DFT results

Compound & Symmetry & Functional & Theoretical bandgap [eV] \\
\hline
RuSnAcO$_{6}$ & P$\bar{3}$1c & HSE06 hybrid DFT & 2.68 \\